DFT (r2SCAN) run on Sc5TiRu6 (space group Cmmm) finished: real part of the dielectric constant at a wavelength of 633 nm = 8.8, ε″(633 nm) = 13